With DFT-HSE06, we obtain for TmSm3O6 (R-3, no. 148) (remark: 4f levels left out) a computed band gap Eg of 5.6 eV.